Simulation summary

compound  symmetry  system  theory  remark  result
SrGeS3  C2/m, monoclinic  (100)-oriented surface, outermost layer Sr, subsurface 2 S, from the bulk band edges  HSE06  -  valence band maximum below the vacuum level 6.89 eV
CaMg(AsO4)F  C2/c, monoclinic  sulfur dopant on a fluorine site (S_F)  r2SCAN with HSE06 band edges  further charges may be stable  zero-phonon line (ZPL) for hole capture at q = -1 3.97 eV; relaxation energy for hole capture in charge state -1 1.22 eV; mean energy of the phonons coupled to hole capture by a centre of charge -1 54 meV; S (Huang–Rhys, lower bound) for h⁺ capture at q = -1 22.7; classical nonradiative hole-trapping barrier (defect charge -1 before capture) 1.55 eV; emission peak energy for radiative hole capture in charge state -1 2.75 eV
wurtzite GaN  P63mc  O on N's site, in the growth that favours it most  r2SCAN with HSE06 band edges  further charges may be stable  defect formation energy at the valence band maximum (q = +1) -1.85 eV; defect formation energy at the valence band maximum (q = 0) 1.32 eV
PdSn3  Cmce, orthorhombic  (110)-oriented surface, outermost layer 2 Sn, subsurface Pd  r²SCAN  -  vacuum work function 4.26 eV
LaIr3Ge2  P6/mmm  (10-10) surface, ending in half a plane of Ir over Ge  r²SCAN  -  half the trace of the surface stress tensor (tensile positive) 1.8 N/m
LaCuOSe  P4/nmm, tetragonal  fluorine dopant on a selenium site (F_Se), under the most favorable growth conditions for the defect  r2SCAN with HSE06 band edges  -  defect formation energy at the valence band maximum (q = +1) 1.38 eV; defect formation energy at the valence band maximum (q = 0) 2.90 eV; defect formation energy at the valence band maximum (q = -1) 3.51 eV
Sc3MoO7  C2221, orthorhombic  (110)-oriented surface, outermost layer O, subsurface 2 O, from the bulk band edges  HSE06  -  valence band maximum below the vacuum level 6.24 eV
Rb3Cu2Cl7  Ccce  (110) surface, ending in Cl (out of RbCl2) over RbCl (out of RbCl2) and Cl  r2SCAN+rVV10  -  γ_surf 0.30 J/m²
TbIrGe2  Immm, orthorhombic  (001)-oriented surface, outermost layer 2 Tb, subsurface 2 Ge  r²SCAN  -  vacuum work function 2.37 eV
BaPt2S3  P41212  interstitial H  HSE06  further charges may be stable  (+/−) charge transition level above the VBM 1.39 eV; (+/−) charge transition level below the CBM 0.68 eV
KSb4F13  I-4, tetragonal  (110)-oriented surface, outermost layer half a layer of K, subsurface F, from the bulk band edges  HSE06  -  electron affinity χ 2.07 eV
ScV0.25As0.75O4  I41/amd, tetragonal  random solid solution  r²SCAN  -  volume per atom 11.6 Å^3/atom
Co(SCN)2  C2/m, monoclinic  -  r2SCAN+rVV10  -  bulk interlayer spacing 5.81 angstrom; closest interlayer contact distance 3.55 angstrom
Hf4TaC5  R-3m, rhombohedral  -  r²SCAN  -  formation energy per atom -1.03 eV per atom
beta-Ga2O3  C2/m  N on O's site next to Zr on Ga's site  HSE06  -  metastable (4+/3+) charge transition level above the VBM 0.91 eV; metastable (4+/3+) charge transition level below the CBM 3.28 eV
AlN  -  magnesium-calcium pair (Mg_Al–Ca_Al)  r²SCAN  -  energy of the lowest-lying structure found with net charge -2 and pair distance 4.37 Å, referenced to the closest pair -0.27 eV
Na2Zr(OH)6  P-3, trigonal  -  r2SCAN+rVV10  -  layer strain upon isolation from the bulk 0.0 %; bulk interlayer spacing 4.68 angstrom; closest interlayer contact distance 1.98 angstrom
α-Mg3As2  -  scandium dopant on a magnesium site (Sc_Mg), under the most favorable growth conditions for the defect  r2SCAN with HSE06 band edges  further charges may be stable  defect formation energy at mid-gap 0.27 eV
HfZrO4  Pc, monoclinic  tantalum-gallium pair (Ta_Hf–Ga_Hf), ordered arrangement of the alloy atoms  HSE06  some electrons of Ga_Hf–Ta_Hf(-4) may be the host's own; the host may rearrange around Ga_Hf–Ta_Hf(-4)  metastable (3−/4−) charge transition level above the VBM 5.27 eV; metastable (3−/4−) charge transition level below the CBM 0.31 eV
CePdIn4  Cmcm  (001) surface, ending in In over CePdIn  r²SCAN  -  vacuum work function 3.87 eV
Ba2SiTe2Se2  P21/m  (011) surface, ending in BaTe over Se  r2SCAN+rVV10  -  half the trace of the surface stress tensor (tensile positive) 0.3 N/m
Ti2Pd2InBi  I-42d, tetragonal  (211)-oriented surface, outermost layer half a layer of TiIn, subsurface Pd and TiIn, from the bulk band edges  r²SCAN  -  valence band maximum below the vacuum level 4.37 eV
YScSb  P4/nmm, tetragonal  (001)-oriented surface, outermost layer Y, subsurface Sb  r²SCAN  -  surface relaxation Δz of the outer Y atoms (relative to the slab center, outward positive) -0.15 angstrom
Cu2CdSnSeS3  Cm, monoclinic  (010)-oriented surface, outermost layer half a layer of CuS, subsurface CdSnSeS  r²SCAN  -  vacuum work function 5.62 eV